First-principles data

| formula | system | method | remark | result |
|---|---|---|---|---|
| bare, unpassivated (10-10) AlN | Cl atom (bonded to Al of the surface) of reacted SiH2Cl2 (split into ClH2Si (on Al and N) and Cl (on Al)), surface concentration Γ = 1.08 nm⁻² | PBEsol ΔSCF on r²SCAN+rVV10 geometries | its lab check passed, but had no case like this; other products may be lower | Cl 2p3/2 XPS peak position on a binding-energy scale zeroed at the adsorbate-free surface's vacuum level and calibrated with one measured line 204.22 eV |
| O-precovered Ru(0001) (0.25 ML, hcp sites, 2×2) | Cl atom (in ClP; bonded to P) of reacted PCl3 (split into ClP (on O and Ru) and 2 × Cl (on Ru)), surface concentration Γ = 0.99 nm⁻² | PBEsol ΔSCF on r²SCAN+rVV10 geometries | its lab check passed, but had no case like this; other products may be lower | binding energy of the Cl 2p3/2 photoemission line (zero at the Fermi level, calibrated using one measured line) 198.62 eV |
| p(2×2) asymmetric-dimer reconstruction of clean Si(100) | Cl atom (bonded to Si, and to Si of the surface) of intact adsorbed SiMe3Cl, surface concentration Γ = 0.85 nm⁻² | PBEsol ΔSCF on r²SCAN+rVV10 geometries | its lab check passed, but had no case like this; at best metastable, as a reacted form is lower | Cl 2p3/2 XPS peak position on a binding-energy scale zeroed at the adsorbate-free surface's vacuum level and calibrated with one measured line 205.37 eV |
| β-Si3N4(0001) with 6.0 NH2 and 6.0 NH per nm² | Cl atom (in Cl4Si2; bonded to Si; Cl-Si 2.17 Å) of the adsorbed product of the step N-H* + N-Si(SiCl3)Cl2* → (N)2Si(SiCl3)Cl* + HCl (earlier: Si2Cl6 binds at N-H and loses Cl as HCl; SiCl3 = trichlorosilyl), coverage 0.67 per nm² | PBEsol ΔSCF on r²SCAN+rVV10 geometries | its lab check passed, but had no case like this; the product may have lower forms | Cl 2p3/2 XPS peak position on a binding-energy scale zeroed at the adsorbate-free surface's vacuum level and calibrated with one measured line 202.21 eV |
| Ge(100)-(2×1) with two H atoms per dimer, one at each end | Cl atom (in ClMoO2; bonded to Mo) of the adsorbed product of the step Ge-H* + MoO2Cl2 → Ge-MoO2Cl* + HCl, surface concentration Γ = 0.78 nm⁻² | PBEsol ΔSCF on r²SCAN+rVV10 geometries | its lab check passed, but had no case like this; the product may have lower forms; less sure, as electrons probably drifted into a level that the hole pulls down | Cl 2p3/2 XPS peak position on a binding-energy scale zeroed at the adsorbate-free surface's vacuum level and calibrated with one measured line 203.77 eV |
| amorphous Al2O3 surface with OH at an areal density of 7.2 nm⁻² | Cl atom (bonded to Sn; Cl-Sn 2.34 Å; one of 2 alike) of intact adsorbed SnCl4, surface concentration Γ = 0.90 nm⁻² | HSE06 ΔSCF on r²SCAN+rVV10 geometries | its lab check passed, but had no case like this; one small patch, and a learned potential made the glass; the surface is metastable, as it has a lower form | Cl 2p3/2 XPS peak position on a binding-energy scale zeroed at the adsorbate-free surface's vacuum level and calibrated with one measured line 203.44 eV |
| bare C54-TiSi2(001) | Cl atom (bonded to Si, and to Ti of the surface; one of 2 alike) of intact adsorbed SiHCl3, coverage 0.64 per nm² | PBEsol ΔSCF on r²SCAN+rVV10 geometries | its lab check passed, but had no case like this; the thin slab distorts; the surface is metastable, as it has a lower form; at best metastable, as a reacted form is lower | binding energy of the Cl 2p3/2 photoemission line (zero at the Fermi level, calibrated using one measured line) 200.94 eV |
| monoclinic ZrO2(010) between TiN(001) electrodes with 5.5 more O per nm² | added Cl atom (bonded to 1 Ti at 2.39 Å and 2 Zr at 2.47 to 2.70 Å; 2.1 Å into the monoclinic ZrO2(010) from the electrode's outer plane) at Cl on O's site (2.1 Å into the monoclinic ZrO2(010) from the electrode's outer plane) in a stack | PBEsol ΔSCF on r²SCAN geometries | atoms' shifts narrowly missed their lab check; one small model of the interface; the oxide's binding energies are probably too high | chlorine 2p3/2 photoelectron binding energy Eb below the Fermi level, calibrated to one experimental reference line 199.24 eV |
| clean β-Ga2O3(010) surface | Cl atom (in Cl3Hf; bonded to Hf) of the adsorbed product of the step HfCl4 → HfCl3* + Cl*, surface concentration Γ = 0.73 nm⁻² | PBEsol ΔSCF on r²SCAN+rVV10 geometries | its lab check passed, but had no case like this; the surface is metastable, as it has a lower form; the product may have lower forms | Cl 2p3/2 XPS peak position on a binding-energy scale zeroed at the adsorbate-free surface's vacuum level and calibrated with one measured line 205.20 eV |
| bare Ir(111) surface | Cl atom (bonded to 3 Ir of the surface) of reacted SiCl2 (split into ClSi (on Ir) and Cl (on Ir)), surface concentration Γ = 0.98 nm⁻² | r²SCAN ΔSCF on r²SCAN+rVV10 geometries | its lab check passed, but had no case like this; other products may be lower | binding energy of the Cl 2p3/2 photoemission line (zero at the Fermi level, calibrated using one measured line) 198.72 eV |
| hydroxylated α-cristobalite SiO2(101) (single silanols, 4.9 OH/nm²) | Cl atom (in ClH2HfO2; bonded to Hf; accepting an H bond from O) of the adsorbed product of the step O-HfCl2(OH)* + H2O → O-HfCl(OH)2* + HCl (earlier: HfCl4 binds at O-H and loses Cl as HCl, then H2O replaces the grafted group's Cl with OH, releasing HCl), surface concentration Γ = 0.61 nm⁻² | r²SCAN ΔSCF on r²SCAN+rVV10 geometries | its lab check passed, but had no case like this; the product may have lower forms | Cl 2p3/2 XPS peak position on a binding-energy scale zeroed at the adsorbate-free surface's vacuum level and calibrated with one measured line 204.93 eV |
| OH-terminated m-HfO2(-111) (terminal OH: 2.3 nm⁻², bridging OH: 2.3 nm⁻²) | Cl atom (in Cl3Hf; bonded to Hf, and to Hf of the surface; Cl-Hf 2.58 Å, Cl-surface Hf 2.73 Å) of the adsorbed product of the step O-H* + HfCl4 → O-HfCl3* + HCl, surface concentration Γ = 0.76 nm⁻² | HSE06 ΔSCF on r²SCAN+rVV10 geometries | its lab check passed, but had no case like this; the product may have lower forms | Cl 2p3/2 XPS peak position on a binding-energy scale zeroed at the adsorbate-free surface's vacuum level and calibrated with one measured line 203.59 eV |
| bare Mo(110) surface | Cl atom (in Cl3Si; bonded to Si, and to Mo of the surface) of the adsorbed product of the step SiCl4 → SiCl3* + Cl*, surface concentration Γ = 0.89 nm⁻² | PBEsol ΔSCF on r²SCAN+rVV10 geometries | its lab check passed, but had no case like this; the product may have lower forms | binding energy of the Cl 2p3/2 photoemission line (zero at the Fermi level, calibrated using one measured line) 199.35 eV |
| bare Cu(111) surface | Cl atom (bonded to 3 Cu of the surface; one of 2 alike) of reacted Cl2 (split into 2 × Cl (on Cu)), surface concentration Γ = 1.14 nm⁻² | r²SCAN ΔSCF on r²SCAN+rVV10 geometries | other products may be lower | binding energy of the Cl 2p3/2 photoemission line (zero at the Fermi level, calibrated using one measured line) 198.29 eV |
| pristine NiSi(010) in the Pnma setting with b as the smallest lattice parameter | Cl atom (bonded to Zr, and to Si of the surface) of intact adsorbed ZrCl4, surface concentration Γ = 0.89 nm⁻² | r²SCAN ΔSCF on r²SCAN+rVV10 geometries | its lab check passed, but had no case like this; the thin slab distorts; the surface is metastable, as it has a lower form; a bond of the surface opens | binding energy of the Cl 2p3/2 photoemission line (zero at the Fermi level, calibrated using one measured line) 199.26 eV |
| amorphous InGaZnO4 surface with OH at an areal density of 6.9 nm⁻² | Cl atom (bonded to Ga of the surface; accepting an H bond from O) of reacted TaCl5 (split into Cl4Ta (on In and O) and Cl (on Ga)), surface concentration Γ = 0.86 nm⁻² | PBEsol ΔSCF on r²SCAN+rVV10 geometries | its lab check passed, but had no case like this; one small patch, and a learned potential made the glass; the surface is metastable, as it has a lower form; other products may be lower | Cl 2p3/2 XPS peak position on a binding-energy scale zeroed at the adsorbate-free surface's vacuum level and calibrated with one measured line 202.90 eV |
| bare Rh(111) | Cl atom (bonded to 3 Rh of the surface) of the adsorbed product of the step AlCl3 → AlCl2* + Cl*, coverage 1.01 per nm² | PBEsol ΔSCF on r²SCAN+rVV10 geometries | its lab check passed, but had no case like this; the product may have lower forms | binding energy of the Cl 2p3/2 photoemission line (zero at the Fermi level, calibrated using one measured line) 198.70 eV |
| bare W(110) surface | Cl atom (in Cl3MoO; bonded to Mo, and to 3 W of the surface) of the adsorbed product of the step MoOCl4 → MoOCl3* + Cl*, surface concentration Γ = 0.88 nm⁻² | RPBE ΔSCF on r²SCAN+rVV10 geometries | its lab check passed, but had no case like this; not fully relaxed in its magnetic state; the product may have lower forms | binding energy of the Cl 2p3/2 photoemission line (zero at the Fermi level, calibrated using one measured line) 199.65 eV |
| bare Al(111) | Cl atom (in Cl3Hf; bonded to Hf; one of 3 alike) of the adsorbed product of the step HfCl4 → HfCl3* + Cl*, coverage 0.91 per nm² | PBEsol ΔSCF on r²SCAN+rVV10 geometries | its lab check passed, but had no case like this; the product may have lower forms | binding energy of the Cl 2p3/2 photoemission line (zero at the Fermi level, calibrated using one measured line) 198.85 eV |
| clean CoSi2(111) with the surface stacking sequence Si/Co/Si | Cl atom (in CH3AlCl; bonded to Al, and to Si of the surface) of reacted AlMe2Cl (split into CH3AlCl (on Co and Si) and CH3 (on Si)), surface concentration Γ = 0.91 nm⁻² | PBEsol ΔSCF on r²SCAN+rVV10 geometries | its lab check passed, but had no case like this; other products may be lower | binding energy of the Cl 2p3/2 photoemission line (zero at the Fermi level, calibrated using one measured line) 199.12 eV |
| (0001) surface of 4H-SiC with every top-layer Si atom terminated by a single OH | Cl atom (bonded to Al; accepting an H bond from O; one of 3 alike) of intact adsorbed AlCl3, surface concentration Γ = 1.02 nm⁻² | HSE06 ΔSCF on r²SCAN+rVV10 geometries | its lab check passed, but had no case like this; an idealized termination | Cl 2p3/2 XPS peak position on a binding-energy scale zeroed at the adsorbate-free surface's vacuum level and calibrated with one measured line 202.78 eV |
| bare (101) surface of anatase TiO2 | Cl atom (in Cl2Hf; bonded to Hf) of the adsorbed product of the step HfCl3* → HfCl2* + Cl* (earlier: HfCl4 dissociates at its bond to Cl), surface concentration Γ = 0.86 nm⁻² | HSE06 ΔSCF on r²SCAN+rVV10 geometries | its lab check passed, but had no case like this; the product may have lower forms | Cl 2p3/2 XPS peak position on a binding-energy scale zeroed at the adsorbate-free surface's vacuum level and calibrated with one measured line 203.96 eV |
| bare TiN(100) | Cl atom (bonded to Ti of the surface) of reacted SiHCl3 (split into Cl2HSi (on Ti) and Cl (on Ti)), coverage 0.86 per nm² | r²SCAN ΔSCF on r²SCAN+rVV10 geometries | its lab check passed, but had no case like this; other products may be lower | binding energy of the Cl 2p3/2 photoemission line (zero at the Fermi level, calibrated using one measured line) 198.04 eV |
| bare MgO(100) | Cl atom (bonded to Ti, and to Mg of the surface; one of 4 alike) of intact adsorbed TiCl4, coverage 0.71 per nm² | PBEsol ΔSCF on r²SCAN+rVV10 geometries | its lab check passed, but had no case like this; a bond of the surface opens | Cl 2p3/2 XPS peak position on a binding-energy scale zeroed at the adsorbate-free surface's vacuum level and calibrated with one measured line 203.33 eV |